DFT results

At the HSEsol level, Ba16AgAl6NbSb8S40 (Cm) shows a magnetic moment per atom of 0.00 μB per atom. At the HSE06 level, cubic antiperovskite Ni3GaN shows a calculated bandgap energy of 0.00 eV. At the RPBE level, a (001) slab of Sc-Ni-In compound Sc2Ni2In (I4_1/amd) (remark: on the Sc side of (001), next to Ni and Sc) shows a RPBE energy barrier for N2 dissociation from the molecularly adsorbed state of 0.96 eV, a DFT-RPBE N2 dissociation barrier starting from the gas-phase molecule of 0.01 eV, a RPBE dissociative adsorption energy of N2 (adjacent fragments) of -1.54 eV and an ETS for N2 dissociation in RPBE of 0.01 eV. At the r2SCAN level, the (210) surface of β-Ta (P42/mnm) shows a surface energy per unit area of 2.85 J m⁻². Measurements on Ta (Im-3m) find a mean surface energy of 2.5 J/m² (solid at melting point). At the r2SCAN level, Zr36IrAl17C18 (zirconium iridium aluminum carbide) (P-6m2) shows an atomic volume of 17.3 Å^3/atom. According to r2SCAN, Ni5Ta3O12 (nickel tantalum oxide) (R-3) has a density of 8.00 g/cm^3, a formation energy ΔEcp relative to the most competing phases of 100 meV atom⁻¹, a crystal binding energy relative to isolated atoms of 6.13 eV atom⁻¹ and a total DOS at the Fermi energy of 0.31 per eV per atom. According to r2SCAN, La4Cu2Te3 (lanthanum copper telluride) (C2/m) has an E_f of -1.27 eV atom⁻¹. At the r2SCAN level, a (001) slab of Sc2TiO5 (scandium titanium oxide) (P2_1/m) shows a VBM depth below vacuum of 6.35 eV. At the r²SCAN+U+rVV10 level, the (001) surface of Cu5O4Cl (P21/m) shows a surface energy per unit area of 0.99 J m⁻². According to r²SCAN+rVV10, LaAcO2S (P3m1) has a hydrogenic donor binding energy of 60.9 meV, a donor Bohr radius of 7.9 Å and a total (electronic + ionic) dielectric constant ε0 for screening of a point charge of 15.0. At the r2SCAN level, a (10-1) slab of X2-Sc2SiO5 (C2/c) shows a surface energy per unit area of 1.01 J m⁻². According to r2SCAN, AcZrO2N (Pc) has an electronic part of the relative permittivity at the r²SCAN level of 5.79. At the rev-vdW-DF2 level, LaBi2Se (Cmcm) shows an E_f of -0.99 eV atom⁻¹. According to HSE06, Li3Zn2In3Se4S4 (P2_1/m) has a calculated minimum direct band gap of 2.36 eV. According to r²SCAN+rVV10, a (01-11) slab of GaAsSe3 (P3m1) (remark: perhaps lowered by a distortion) has a surface energy per unit area of 0.44 J m⁻². At the r²SCAN+U level, Zn2MnFe3O8 (zinc manganese iron oxide) (C2/m) shows an E_f of -1.76 eV atom⁻¹. According to r2SCAN, CaNi15Zn24 (P-1) has a density of 8.05 g/cm^3, a formation energy ΔEcp relative to the most competing phases of 52 meV atom⁻¹, a crystal binding energy relative to isolated atoms of 2.88 eV atom⁻¹ and a total DOS at the Fermi energy of 0.29 per eV per atom. According to r2SCAN, the Er-Pd-Ga compound ErPdGa2 (Cmcm) (remark: 4f moments left out) has a magnetic moment per atom of 0.00 μB per atom. At the r2SCAN level, ReGe2 (I4/mmm) shows an E_f of 0.28 eV atom⁻¹. Experimentally, ReGe2 (phase not stated) has a formation enthalpy of -8.37 kJ/mol (vapor-tension measurements). At the r2SCAN level, ordered Ti3In0.5Ga0.5 (P-6m2) shows a density of 5.69 g/cm^3, a formation energy ΔEcp relative to the most competing phases of 24 meV atom⁻¹, a crystal binding energy relative to isolated atoms of 4.42 eV atom⁻¹ and a total DOS at the Fermi energy of 0.45 per eV per atom. At the r2SCAN level, Bi5Ge2O12 (C2/m) (remark: the magnetic order is undecided) shows a max. atomic moment of 0.14 Bohr magnetons, a magnetization of 0.04 T, an abs(P(EF)) of 3 % and an energy of the lowest non-ferromagnetic order relative to the ferromagnetic state of 1 meV per magnetic atom. According to r2SCAN, Sc2CO (R-3m) has an atomic volume of 12.0 Å^3/atom. According to r²SCAN+rVV10, NbPo2 (C2/m) has an E_f of -0.26 eV atom⁻¹. At the r²SCAN+rVV10 level, a (01-11) slab of CuGe10MoTe8Se4 (P3m1) shows a surface energy per unit area of 0.48 J m⁻².